First-principles data

When a Si atom (bonded to 4 Si at 2.34 to 2.39 Å; 2.3 Å from the defect's centre; 1.5 Å into the Si from the interface) at an O vacancy with added H (charge +1; 1.3 Å into the Si from the interface) in a stack of model 2 of the SiO₂/Si(001) interface is calculated with HSE06 ΔSCF (remark: atoms' shifts narrowly missed their lab check; one small model of the interface; the frozen core made Si's shifts 12% too large in test molecules), the core-level Si 2p binding-energy shift (relative to the same atom without the defect) is -0.17 eV.

We ran DFT-r2SCAN on V interstitial in a-Ti₄₂C₁₇N₄₁ (relaxed from the largest voids, mean over sites) (remark: not checked against measurements; a learned potential made the glass) and found that its solution energy (against bulk V) is -0.80 eV.

When an O atom (bonded to 2 Ga and 2 Zn; 3.74 Å from the defect) at an O vacancy holding one H (charge +1; as H on metal; the missing O was bonded to 1 In, 1 Ga and 1 Zn; nearest metals Ga at 2.0 Å, In at 2.3 Å, Zn at 2.5 Å, Ga at 2.8 Å and Ga at 3.2 Å) in InGaZnO₄ in the amorphous phase is calculated with DFT-r2SCAN (remark: not checked against measurements; a learned potential made the glass; without the cell's charged background, about 0.2 eV higher per unit of positive charge; with the core hole its sign may differ), the initial-state O 1s binding-energy shift (relative to its element's mean in the defect-free film) is -0.08 eV and the initial-state O 1s binding-energy shift (relative to the same atom without the defect) is 0.07 eV.

When substitutional In in diamond cubic silicon [Fd3̄m] (charge -1, no free-carrier scattering, 1e20 defects/cm³) is calculated with r2SCAN + T-matrix and Boltzmann transport (remark: this method missed its lab check on dopants that give free carriers), the lattice thermal conductivity at 300 K (with only the defect's mass change) is 78.0 W/(m K) and the lattice thermal conductivity at 300 K (with only the defect's force-constant change) is 125 W/(m K).

We ran scalar-relativistic PBE0 on a free pair of neutral oxygen and selenium atoms (lowest electronic state found, relative to the separate atoms) (remark: not checked against measurements) and found that its interaction energy (0.45 Å apart) is 763.1 eV, its interaction energy (0.5 Å apart) is 560.1 eV, its interaction energy (0.6 Å apart) is 321.1 eV, its interaction energy (0.7 Å apart) is 193.6 eV, its interaction energy (0.8 Å apart) is 114.2 eV and its interaction energy (0.9 Å apart) is 64.37 eV.

When a surface Al atom (bonded to 6 Ru and 2 Al, and to O of the adsorbate; 0.1 Å above the adsorbate-free surface's top heavy atom) beside intact adsorbed Ti(OMe)4 on bare (110) face of RuAl (coverage 1.00 per nm²) is calculated with RPBE ΔSCF on r2SCAN+rVV10 geometries (remark: its lab check passed, but had no case like this; its calibration, in a metal, may not carry over), the core-level Al 2p3/2 binding energy (from the Fermi level, calibrated to one measured line) is 72.32 eV.

We ran HSE06 (partly with r2SCAN force constants) + T-matrix and Boltzmann transport on F in an interstitial position in zincblende gallium phosphide [F4̄3m] (charge -1, no free-carrier scattering, 1e20 defects/cm³) (remark: the same calculation in r2SCAN missed its lab check on dopants that give free carriers; the defect's scattering is probably a little low) and found that its lattice thermal conductivity at 300 K (free paths limited by boundaries to 20 nm) is 6.50 W/(m K), its lattice thermal conductivity at 300 K (free paths limited by boundaries to 100 nm) is 14.1 W/(m K) and its lattice thermal conductivity at 300 K (free paths limited by boundaries to 1000 nm) is 28.4 W/(m K).

We ran DFT-HSE06 on interstitial Cl in Ge4Se3S [P-1] (an ordered alloy) (remark: a lower state may be missing; this method missed its lab check) and found that its highest stable charge is 1 e and its lowest stable charge is -1 e.

We ran transition-state theory on r2SCAN+rVV10 on tetrakis(dimethylamido)hafnium adsorbed on OH-terminated 4H-SiC(0001) (one OH per surface Si atom) (0.98 nm² cell) (remark: not checked against measurements; on the hexagonally stacked one of this polytype's two terraces) and found that its log10 of the rate constant of molecular desorption in s⁻¹ (150 °C) is 12.4.

We ran ωB97M-V/SMD//B3LYP-D4 with 12 explicit outer waters on the aqueous half-reaction [RuF(OH)(H2O)4]²⁺ + H⁺ + e⁻ ⇌ [RuF(H2O)5]²⁺ (remark: the method's mean absolute error on like measurements is 0.19 V) and found that its standard reduction potential vs SHE is 1.43 V.

When gaseous Ru(MeCp) (name: (methylcyclopentadienyl)ruthenium) is calculated with ωB97M-V//ωB97X-D3(BJ) (remark: not checked against measurements), the adiabatic ionization energy is 5.55 eV and the vertical electron affinity is 0.32 eV.

We ran r2SCAN+rVV10 on TiO₂ (anatase, 8 f.u.) with 1 of the Ti sites occupied by Zn and 1 of the O sites vacant (lowest arrangement found, stress-free, space group Cm) (remark: not checked against measurements) and found that its share of O in the valence band edge is 0.88, its share of Zn in the valence band edge is 0.08, its share of Ti in the valence band edge is 0.05 and its share of Ti in the conduction band edge is 0.97.

We ran r2SCAN on r2SCAN+rVV10 geometries on the adsorbed product of the step O-Ta(NMe2)4* + H2O → O-Ta(NMe2)3(OH)* + HNMe2 (earlier: Ta(NMe2)5 binds at O-H and loses NMe2 as HNMe2) on α-cristobalite SiO2(101) with 4.9 single silanols per nm² (coverage 0.61 per nm²) (remark: the product may have lower forms) and found that its shift of the vacuum level by the adsorbate (relative to the adsorbate-free surface) is -0.84 eV.

We ran ωB97M-V/SMD//B3LYP-D4 on the aqueous cleavage of the Si-C bond of SiF-CH2 at a corner of the cage Si4(CH2)6, whose other corners bear H (a cluster model of SiC) by OH⁻ (3 further explicit waters, etchant at 1 mol/L, associative path) (remark: this method missed its lab check) and found that its Gibbs energy barrier at 25 °C (largest rise from the reactants or any minimum reached first) is 118.1 kJ/mol, its log10 of the Eyring rate per bond in s⁻¹ (25 °C, 1 mol/L of etchant) is -7.9 and its log10 of the second-order Eyring rate constant per bond in L mol⁻¹ s⁻¹ (25 °C, dilute limit) is -7.9.

When a Cu-for-Al substitution in YAl₃N₄ [Cm] (an ordered alloy, on the 2a site with 4 N neighbours at a mean 1.96 Å) is calculated with r2SCAN with HSE06 band edges (remark: such peaks were too low in GaN; this method missed its lab check on levels), the emission peak if radiative (hole capture at charge -2) is 1.56 eV.

When a Ga atom (bonded to 4 O; 3.02 Å from the defect) at interstitial H (charge +1; as a hydroxyl; nearest metals In at 2.5 Å, Ga at 2.5 Å, In at 2.6 Å, Ga at 3.0 Å and Ga at 3.0 Å) in amorphous In-Ga-Zn-O (In:Ga:Zn = 1:2:1) is calculated with DFT-r2SCAN (remark: not checked against measurements; a learned potential made the glass; includes a lasting rearrangement of the glass; without the cell's charged background, about 0.2 eV higher per unit of positive charge; with the core hole its sign may differ), the initial-state Ga 1s binding-energy shift (relative to its element's mean in the defect-free film) is 0.49 eV and the initial-state Ga 1s binding-energy shift (relative to the same atom without the defect) is 0.11 eV.

When a Ge-for-In substitution next to F in an interstitial position in bixbyite indium oxide [Ia3̄] (charge +1, spin 1/2, on the In site with 6 O at a mean 2.18 Å, about C1 symmetry, nucleus: O with 1 Ge at 2.00 Å and 3 In at 2.21 to 2.28 Å, 2.38 Å from the atom with the most spin) is calculated with r2SCAN on HSE06 geometries (remark: a lower, rearranged state exists), the quadrupole coupling eQVzz/h of ¹⁷O is -2.88 MHz and the net spin on the atom (in its Voronoi cell) is 0.159 electrons.

When CH₃CH* → CH₃* + CH* on Ru(0001) is calculated with rev-vdW-DF2, the C-C distance in the transition state (breaking bond) is 1.93 Å, the magnitude of the transition state's imaginary frequency (rigid slab) is 511 cm-1, the net Bader charge on the adsorbate in the transition state is -0.46 e and the zero-point correction to the forward barrier is -0.04 eV.

When gas-phase ligand exchange between MoO₂Br₂ and SiH₂Cl₂ to form MoH(O)₂Br and SiHBrCl₂ is calculated with ωB97X-D3(BJ), the activation entropy at 298 K and 1 bar (from separated reactants, singlet path) is -173.6 J/(mol K) and the zero-point contribution to the activation enthalpy (from separated reactants, singlet path) is 3.4 kJ/mol.

When a Cr-for-Cd substitution in zincblende cadmium sulfide is calculated with DD-RSH-CAM (remark: this method missed its lab check), the highest stable charge is 1 e and the lowest stable charge is 0.00 e.

We ran PBE0-D3(BJ) on the gas-phase reaction [BF3]2 → 2 BF3 (remark: not checked against measurements; the dimer is a loose pair) and found that its dissociation enthalpy at 298 K is 2.9 kJ/mol and its reaction entropy at 298 K and 1 bar is 108 J/(mol K).

When m-Hf₀.₇₅Zr₀.₂₅O₂ (space group P21/c) with uncompensated oxygen vacancies at 6.25% of oxygen sites (stress-free, one quasi-random Hf24Zr8O60 cell) is calculated with DFT-HSE06 (remark: not checked against measurements), the shortest edge of the pseudocubic cell is 5.116 Å, the middle edge of the pseudocubic cell is 5.184 Å and the longest edge of the pseudocubic cell is 5.275 Å.

When the reaction MoCl* → Mo* + Cl* on Mo/N-terminated β-Mo2N(001) is calculated with harmonic transition-state theory on r2SCAN+rVV10//rev-vdW-DF2 (remark: the same calculation in rev-vdW-DF2 missed its lab check on barriers), the log10 of the forward rate constant in s⁻¹ (200 °C) is 6.5, the log10 of the forward rate constant in s⁻¹ (300 °C) is 7.5, the log10 of the forward rate constant in s⁻¹ (400 °C) is 8.2 and the log10 of the backward rate constant in s⁻¹ (300 °C, per site at unit coverages) is 12.2.

When the surface reaction cyclo[CH(SiCl₂)CHCHCHCH](ads) → cyclo[CH(SiCl)CHCHCHCH](ads) + Cl(ads) on NiSi(111) with mixed Ni/Si termination is calculated with harmonic transition-state theory on r2SCAN+rVV10//rev-vdW-DF2 (remark: the same calculation in rev-vdW-DF2 missed its lab check on barriers), the log10 of the forward rate constant in s⁻¹ (200 °C) is 10.1, the log10 of the forward rate constant in s⁻¹ (300 °C) is 10.7, the log10 of the forward rate constant in s⁻¹ (400 °C) is 11.1 and the log10 of the backward rate constant in s⁻¹ (300 °C, per site at unit coverages) is 8.0.

When gaseous InMe2(NH2)⁺ (doublet, cation of: amidodimethylindium) is calculated with ωB97X-D3(BJ), the Hirshfeld charge on the In atom is 0.81 e, the Hirshfeld charge on each methyl ligand is -0.05 e, the Hirshfeld charge on the amido ligand is 0.29 e, the Hirshfeld spin population on the In atom is 0.03, the Hirshfeld spin population on each methyl ligand is 0 and the Hirshfeld spin population on the amido ligand is 0.97.

When gaseous RuI(CO)4 (name: tetracarbonyliodoruthenium) is calculated with binary-encounter-Bethe (BEB) theory on Hartree-Fock orbitals with an ωB97M-V threshold (remark: not checked against measurements; Hartree-Fock's electronic state may differ from DFT's), the peak total electron-impact ionization cross section is 19.2 Å² and the electron energy at the peak of the ionization cross section is 81 eV.

We ran PBEsol on HSE06 geometries on a Ge-for-N substitution in wurtzite aluminum nitride (charge 0, spin 1/2, about C1 symmetry, nucleus: Al with 3 N at 1.85 to 1.88 Å and 1 Ge at 2.28 Å, 2.28 Å from the atom with the most spin) and found that its quadrupole coupling eQVzz/h of ²⁷Al is 6.52 MHz and its net spin on the atom (in its Voronoi cell) is 0.110 electrons.

When the reaction N-H* + Ge2H6 → N-GeH3* + GeH4 on amorphous Si₂N₂O with surface coverages of 1.7 nm⁻² for NH₂, 3.4 nm⁻² for OH and 3.4 nm⁻² for NH (1.18 nm² cell, gas at 10 Pa) is calculated with transition-state theory on HSE06-D3(BJ)//r2SCAN+rVV10 (remark: r2SCAN+rVV10 missed its lab check on sticking probabilities; a higher saddle may lie on the way; an approximate top, which may be no true saddle; its edge-sharing tetrahedra may be unusually reactive; one patch of a glass that a learned potential made; the slab has a lower form; with estimated vibrations), the Arrhenius activation energy of the reaction from the adsorbed state (250 °C) is 1.75 eV, the log10 of the rate constant of the reaction from the adsorbed state in s⁻¹ (250 °C) is -5.0, the log10 of the reverse rate constant in s⁻¹ (250 °C) is -0.4 and the log10 of the reaction probability per collision (250 °C) is -16.2.

When the cleavage of the Ge–Ge bond in the Ge cluster model GeHF₂-GeH₃ by aqueous HF₂⁻ (3 further explicit waters, etchant at 1 mol/L, associative path) is calculated with ωB97M-V/SMD//B3LYP-D4 (remark: this method missed its lab check), the electronic energy of the reactant complex relative to the separated reactants is -36.1 kJ/mol, the electronic energy of the first intermediate relative to the separated reactants (adduct) is -53.4 kJ/mol, the electronic energy of the second transition state relative to the separated reactants (Ge-F forms and 2 H transfers) is 0.1 kJ/mol, the electronic energy of the second intermediate relative to the separated reactants (adduct) is -3.0 kJ/mol, the electronic energy of the third transition state relative to the separated reactants (Ge-Ge breaks) is 70.2 kJ/mol and the electronic energy of the third intermediate relative to the separated reactants (with the bond broken and a new group on the center) is 52.5 kJ/mol.

We ran rev-vdW-DF2//r2SCAN+rVV10 on the reaction O-H* + HfCp2Cl2 → O-Hf(C5H5)2Cl* + HCl (HfCp2Cl2 = dichlorobis(cyclopentadienyl)hafnium) on O-terminated TiN(111) with 1 ML O on the sites of the next N layer and H on 1/3 of the O atoms (0.93 nm² cell) (remark: not checked against measurements) and found that its reaction energy (from the separated reactants to the adsorbed products) is 0.26 eV, its reaction energy (from the separated reactants to the separated products) is 0.68 eV and its desorption energy of the gaseous product is 0.42 eV.

We ran DFT-PBEsol on interstitial C at the coincidence interface of tetragonal MoSi2(110) with bcc Ta(110) (one solute atom per 1.06 nm², matched at 3:7 surface cells, rotated by 24.7°, Ta strained by 1.4% and -3.1%) (remark: the same calculation in r2SCAN missed its lab check; an idealized interface, with no sites tried inside the Ta; the conductor would break within itself first) and found that its Rice-Wang change in the work of separation per solute atom (negative if embrittling) (solute on the MoSi2 fracture surface) is 0.91 eV.

We ran PBEsol on r2SCAN geometries on Sn interstitial in a-Ta₅₀Si₂₀N₃₀ (relaxed from the largest voids, mean over sites) (remark: not checked against measurements; a learned potential made the glass) and found that its solution energy (against bulk Sn) is 1.65 eV.